Computed values

W replacing Ga, with added H, close to the interface of the a-SiO<sub>2</sub>/a-InGaZnO<sub>4</sub> heterostructure, model no. 2, distance from interface 1 into the amorphous InGaZnO<sub>4</sub>: 2.5 Å
functional: r²SCAN
remark: one site in one model; one charge is only metastable; the glass itself may hold the carrier; the passivant doesn't stay bonded at the defect; includes a wider rearrangement of the stack; an unsure charge correction; its depth differs with its charge; the same calculation in HSE06 missed its lab check
defect level (+4/+3) above E<sub>V</sub> of a-InGaZnO<sub>4</sub>: 2.29 eV
defect level (+4/+2) above E<sub>V</sub> of a-InGaZnO<sub>4</sub>: 1.89 eV
defect level (+2/+1) above E<sub>V</sub> of a-InGaZnO<sub>4</sub>: 2.27 eV

Ga vacancy near the interface of amorphous Al<sub>2</sub>O<sub>3</sub> on amorphous InGaZnO<sub>4</sub>, distance from interface 1 into the amorphous InGaZnO<sub>4</sub>: 0.4 Å
functional: HSE
remark: one site in one model; a metastable level; the glass itself may hold the carrier; the defect moves or rebonds away from this site; includes a wider rearrangement of the stack; this method missed its lab check
defect level (+3/+2) above E<sub>V</sub> of a-InGaZnO<sub>4</sub>: 0.77 eV